{"compound": "BrCl₂Na₃", "space_group": "No. 187", "system": "(112̄0) surface, 4.0 Å thick layer", "method": "HSE06", "E_vac − E_VBM [eV]": 7.88}
{"compound": "In2SeS", "space_group": "Pmn21", "system": "(100) surface, 8.1 Å film", "method": "PBEsol+D3", "E_vac − E_VBM [eV]": 5.29}
{"compound": "AlAsGa₂P₂", "space_group": "No. 156", "system": "(112̄0) surface, 5.9 Å thick layer", "method": "PBE", "E_vac − E_VBM [eV]": 5.40}
{"compound": "B1 sodium hydride", "system": "(001) surface, 12.0 Å thick layer", "method": "rSCAN", "E_vac − E_VBM [eV]": 4.46}
{"compound": "rubidium hexafluorostannate", "space_group": "No. 164", "system": "(101̄0) surface, 10.7 Å thick layer", "method": "LDA", "E_vac − E_VBM [eV]": 7.53}
{"compound": "GeO₄Ti", "space_group": "No. 44", "system": "(100) surface, 5.6 Å thick layer", "method": "PBEsol", "E_vac − E_VBM [eV]": 7.97}
{"compound": "Hf3TiS8", "system": "sheet", "method": "r2SCAN", "E_vac − E_VBM [eV]": 6.59}
{"compound": "magnesium zinc oxide MgZn₅O₆", "space_group": "No. 157", "system": "(101̄0) surface, 4.9 Å thick layer", "method": "PBE+D3", "E_vac − E_VBM [eV]": 6.22}